Calculated properties

We ran HSEsol on Ag₄Zn₇In₄AsTe₁₆ in I4̄, #82 and found that its computed band-gap energy is 0.00 eV.
When the (331) surface of YbB12 in Fm-3m is calculated with r2SCAN+rVV10, the workfunction is 4.12 eV. Experiment gives YbB12 (phase not stated) a work function of 4.2 eV (compact sample, effective value at 1900 K, thermionic emission).
We ran r²SCAN on MnRuBe₄ in F4̄3m, #216 and found that its net spin moment is 0.51 μB per atom.
We ran r2SCAN, harmonic on Nb₃AlC₂ in P6₃/mmc, #194 (element: Al) and found that its one-dimensional root-mean-square displacement of aluminum at 298 K from r2SCAN is 0.082 Å.
We ran r2SCAN+rVV10 on SrIn₂Se₄ in Fddd, #70 and found that its hydrogenic donor binding energy is 31.9 meV, its effective donor Bohr radius aD is 21.3 Å and its static dielectric constant for point-charge screening is 10.6.
We ran r2SCAN+rVV10 on the (111) surface plane of double perovskite Ba₂ZnWO₆ (remark: may be polar) and found that its surface energy is 1.75 J/m^2.
When Sr2Bi2S5 in Pnma is calculated with G0W0 with spin-orbit coupling, the computed band-gap energy is 1.63 eV.
We ran r2SCAN+rVV10 on AgH₇C₅O₂ in P2₁/c, #14 and found that its ΔHf is -0.30 eV per atom.
When BeSnSb₂ in I4̄2d, #122 is calculated with r2SCAN+rVV10, the net spin moment is 0.00 μB per atom.
When Sr₃Hf₂O₇ in Ccce, #68 is calculated with a fit to the RPA's screening (on r2SCAN's bands), the inverse screening length μ is 1.41 Å⁻¹.
When LuTa₃O₉ in P2₁/m, #11 is calculated with r2SCAN+rVV10, the ΔHf is -3.34 eV per atom.
When Ta₂MnFe₃ in P6₃/mmc, #194 is calculated with r²SCAN, the maximum on-site magnetic moment is 2.60 μB, the magnetization is 0.30 T, the magnitude of the spin polarisation of the Fermi-level density of states is 1 % and the energy change from FM to the most stable non-FM ordering is -25 meV per magnetic atom.
We ran band alignment in G0W0 (on r2SCAN's bands) on the (001) surface plane of K₂HgO₂ in I4/mmm, #139 and found that its G₀W₀ ionisation potential (IP) is 4.57 eV and its EA (G0W0) is 0.31 eV.
We ran RPBE on the (0001) surface plane of RuIr in P6̄m2, #187 and found that its non-dissociative N₂ adsorption energy with the RPBE functional is -0.38 eV.
We ran r2SCAN+rVV10 on Ga2SeS5 in P1 and found that its G is 14 GPa and its Young's modulus (Y) is 33 GPa.
We ran r²SCAN on a neutral vacancy on the selenium sublattice in ordered ZnSe₀.₇₅S₀.₂₅ in R3m, #160 (Se-rich) and found that its formation energy is 3.77 eV.